- wolframite-type scandium orthotantalate, substitutional hafnium on the tantalum site (HfTa), dopant: Hf, 25%: HSE06 computed max. energy gap near EF 4.877 eV, computed HOMO-LUMO gap 0.368 eV, total spin magnetic moment of the cell 1 Bohr magnetons, highest spin magnetic moment among all atomic sites 0.383 Bohr magnetons
- CdGaSbSe in R3m, Ag substituting for Cd, 25% Ag: LDA computed HOMO-LUMO gap 0.000 eV
- Hf2PtPb in P4/mmm: LDA DOS near EF (about ±0.4 eV) 0.865 states/eV per atom
- ZrRhCuSi2 in I-4m2, (100) surface, 3.7 Å film: SG4 electron work function 4.1 eV
- PdTe5(100) surface in P2/m, 15.3 Å thick film: HSE06 DOS near EF (about ±0.2 eV) 0.397 states/eV per atom
- CaMgZn2Se4 in Amm2: HSE06 mass density 3.774 g/cm^3, ⟨dNN⟩ 2.525 Å, cell parameter a 4.213 Å, unit-cell edge length b 10.01 Å, cell parameter along the c axis 10.66 Å, mean Mg–neighbor distance (4 nearest neighbors) 2.609 Å
- Ca2AsH in P4/nmm: SCAN+rVV10 (remark: doubtful: it includes the strain energy of another functional's geometry) E_f -1.1 eV atom⁻¹
- dinickel orthosilicate in Fd-3m, substitutional gold on the nickel site (AuNi), 1 out of 16: mBEEF total spin magnetic moment of the cell 31 Bohr magnetons, highest spin magnetic moment among all atomic sites 1.673 Bohr magnetons
- WMo2S3Se3 in P3m1, neutral sulfur on the molybdenum site (SMo) (next to 3 S and 3 Se), 36-atom supercell: DD-RSH-CAM (remark: doubtful) computed max. energy gap near EF 0.658 eV, computed HOMO-LUMO gap 0.658 eV, total spin magnetic moment of the cell 2 Bohr magnetons
- LuAlTa2O8 in P2: r2SCAN mass density 8.448 g/cm^3, ⟨dNN⟩ 1.936 Å, cell parameter a 4.748 Å, unit-cell edge length b 5.648 Å, cell parameter along the c axis 5.072 Å, β (conventional cell) 90.96 deg
- beta-tungsten diphosphide, substitutional magnesium on the tungsten site (MgW), 1 out of 12: PBEsol DOS near EF (about ±0.4 eV) 0.219 states/eV per atom
- Sc5Au4In(101) surface in P4/mmm, 13.2 Å thick film: PBEsol DOS near EF (about ±0.2 eV) 0.897 states/eV per atom
- Ga5AlN6 in C222, neutral fluorine at an interstitial site (F_i), 24-atom supercell: PBEsol maximum displacement of a host atom from its unrelaxed position 0.133 Å
- Sr4Pd6Cu2SnSb7 in Imm2, far configuration: PET-OMat-S (machine-learned potential) (remark: doubtful: the cells may differ in a second way, such as a distortion that only some of them made, so their differences needn't come from the stated change) pair interaction energy E_int (negative values indicate attraction) -0.003 eV
- NaCl-type indium monophosphide, substitutional platinum on the indium site (PtIn), 1 out of 16: r2SCAN+rVV10 (remark: doubtful: it includes the strain energy of another functional's geometry) energy of substitution -0.7 eV
- Hf2GaN(11-20) surface in R3m, 4.8 Å thick film: r2SCAN+D3(BJ)-ATM (remark: doubtful: it includes the strain energy of another functional's geometry) surface energy 2.2 J m-2
- SrCo4Ge6, (001) surface slab, thickness: approx. 8 Å, indexing: ordered cell: PBEsol electron affinity χ 4.3 eV
- AgZn4 in C2/m: r2SCAN DOS near EF (about ±0.4 eV) 0.265 states/eV per atom
- Mg6STeSe4 in C2/m: PET-OMat-S (machine-learned potential) S-wave velocity of the polycrystalline material 3.117 km s⁻¹, θD from elastic constants 370.3 K
- La3RuIn in R3c: HSE06 DOS near EF (about ±0.4 eV) 0.563 states/eV per atom
- ordered TiIn0.8Al0.2(101) surface in P4/mmm, 11.6 Å thick film: PBEsol surface energy 1.7 J m-2
- YZrSb in I4/mmm, neutral zirconium vacancy (VZr), 30-atom cell, μi = μi(pure element): mBEEF (remark: doubtful: it includes the strain energy of another functional's geometry) formation energy E_f 1.5 eV
- InPS2Se2(100) surface in C2, 8.8 Å thick film: LDA IP 5.9 eV
- Mg3ZnAl3Ge2 in P-62m, (10-10) surface, 5.8 Å film: LDA DOS near EF (about ±0.2 eV) 0.546 states/eV per atom